Q: What does DFT-HSE06 give for MnCdSe2 [Pmm2] (remark: not the ground state)?
A: The lowest zone-centre optic mode frequency (negative when imaginary) is 32.69 cm-1.

Task: estimate the r²SCAN+D3(BJ) result for CdAuI3 [C2/m].
Answer: lowest zone-centre optic mode frequency (negative when imaginary) 12.01 cm-1, average ε_∞ 5.598 and directionally averaged long-wavelength refractive index 2.366

Q: What does rVV10 give for CuSiSO2 [Pmc21]?
A: The lowest zone-centre optic mode frequency (negative when imaginary) is 57.91 cm-1.

Task: estimate the DFT-HSE06 result for AlAgSe2 [P3m1] (+1.5% uniaxial strain along [1-100]).
Answer: lowest zone-centre optic mode frequency (negative when imaginary) 35.78 cm-1